DFT results

r2SCAN+rVV10 predicts that the etch step NF3(g) → F (on 1 C) + NF2 (near the surface, with no covalent bond to it) (NF3 breaking its N-F bond) on bare diamond(100), with symmetric dimers (2×1) (1.01 nm² cell) (remark: not checked against measurements; a structure isn't fully relaxed; r2SCAN+rVV10's magnetism here may be an artefact) has an Ea (reverse) of 2.25 eV.
r2SCAN+rVV10 predicts that the band of the C-H stretch of CH bonded to two C and Rh (the higher in wavenumber of 2 such; 4 modes per cell) at the reacting site after the step RuCp2 → Ru(C5H5)* + C5H5* on clean Rh(111) (1.0 nm² supercell) (remark: such values missed their lab check in r2SCAN+rVV10; the product may have lower forms) has an intensity-weighted band center in the harmonic approximation of 3164 cm-1, a Morse-corrected vibrational frequency of 3033 cm-1 and a harmonic wavenumber with deuterium substituted for hydrogen of 2342 cm-1.
optB86b-vdW on r2SCAN geometries gives vacancy-mediated aluminum self-diffusion in AuAl2 [Fm-3m] (self-diffusion, element-rich limits from the pure elements or the onset of spontaneous vacancy formation, other compounds neglected) (remark: the same calculation in r2SCAN missed its lab check; diffusion in real samples may be far faster) an Ea for diffusion, equilibrium cv, Au-rich of 1.97 eV and an Ea for diffusion, equilibrium cv, Al-rich of 2.63 eV.
HSE06 hybrid DFT predicts that an O vacancy (charge +1; the missing O was bonded to 3 In; nearest metals In at 1.7 Å, In at 2.1 Å, In at 2.7 Å, In at 3.0 Å and In at 3.5 Å) in In-Ga-Zn oxide (amorphous, 10:1:1 metal atomic ratio) (remark: not checked against measurements; a learned potential made the glass; the structure isn't a minimum in HSE06) has a relative energy referenced to the average of the two adjacent charge states (if positive, not stable at any Fermi level) of 1.37 eV.